Calculated properties

formula & space group & system & method & result \\
\hline
Y2FeAl3 & R-3m & - & optB88-vdW & density of states within about 0.2 eV of the Fermi energy 0.864 states/eV per atom; spin polarization near EF -25.92 %; maximum local spin moment 2.219 μ_B \\
beta′-MgAg & - & at 8 GPa & PBE+D3(BJ) & density of states within about 0.2 eV of the Fermi energy 0.261 states/eV per atom; average Fermi velocity 12.98 10⁵ m/s; direction-averaged ωp 8.809 eV; ρ × λ (directional average) 8.702 10⁻¹⁶ Ω m² \\